- ScTc2 [#227]: DFT (LDA) spin-fluctuation contribution μs to the electron-electron repulsion 0.17
- ZrTc2 [#227]: DFT (LDA) spin-fluctuation contribution μs to the electron-electron repulsion 0.18
- ReTc3 [#221]: DFT (LDA) spin-fluctuation contribution μs to the electron-electron repulsion 0.18